Calculated properties

With PET-MAD-S 1.6 (machine-learned potential), we obtain for the (110) face of orthorhombic Fr2Ni3Te4 (Fmmm) (thickness t = 11.4 Å) a surface energy of 0.54 J/m2.
With r²SCAN, we obtain for a Zn atom occupying a Sb lattice site (site 1 of 3) in monoclinic BiSb3S6 (P2_1/m) (1 out of 12) a calculated widest gap near the Fermi level of 1.175 eV and a calculated gap between filled and empty levels of 0.000 eV.
Calculations on a neutral S vacancy defect (site 1 of 2) in rhombohedral BaHf4S8 (R-3m) (26-atom host supercell) with HSE06 yield a density of states within about 0.4 eV of the Fermi level of 0.334 states/eV per atom.
With LDA, we obtain for the (100) face of monoclinic Na2CN2 (C2/m) (thickness t = 7.1 Å) an electron affinity of 2.17 eV.
With HSE06, we obtain for the (11-20) face of hexagonal ordered Ba0.5Ca0.5S (P6_3/mmc) (thickness t = 4.2 Å) a calculated smallest direct gap of 3.174 eV.
With HSE06, we obtain for hexagonal ScZr3In3 (P6_3/m) (remark: doubtful: it includes the strain energy of another functional's geometry) a formation energy of -0.31 eV/atom.
With HISS, we obtain for a neutral F vacancy defect (next to 1 Ca, 8 F, 2 La and 1 Na) in trigonal NaCaLaF6 (P3) (27-atom host supercell) a calculated widest gap near the Fermi level of 7.247 eV, a calculated gap between filled and empty levels of 1.950 eV, a net spin moment of the cell of 1 μB and a largest spin moment on one atom of 0.064 μB.
Calculations on the (110) face of cubic Ba2AuCu (Fm-3m) (thickness t = 8.2 Å) with v2-sregTM yield a calculated band gap of 0.00 eV.
With r²SCAN, we obtain for the (110) face of tetragonal Mg3AuZn2 (P4/mmm) (thickness t = 4.7 Å) a mean distance to the nearest neighbour of 2.780 Å, a distance between the film's outermost nuclei of 2.765 Å and a shortest distance between two atoms of 2.762 Å.
With r²SCAN, we obtain for a neutral N interstitial in monoclinic ordered Sc0.2In0.8N (Cm) (30-atom host supercell) a largest shift of a host atom of 0.624 Å.
Calculations on a (311) film of Ag (approx. thickness 10 Å, Pt instead of the outermost Ag) with r²SCAN yield a work function of 5.43 eV.
With PBEsol, we obtain for a neutral O interstitial defect in monoclinic ordered Ge0.5Si6.5C (Cm) (supercell size: 32 atoms, reference: pure elements) a formation energy of -3.14 eV.